[PBEsol] Pd7V (space group Fm-3m, no. 225): C44 = 105.4 GPa, largest local magnetic moment (spin contribution) = 1.310 Bohr magnetons, isotropic Poisson ratio (VRH) = 0.337, polycrystalline P-wave velocity = 5.080 km/s, transverse acoustic velocity vT in polycrystalline form = 2.517 km/s, θD from elastic constants = 346.0 K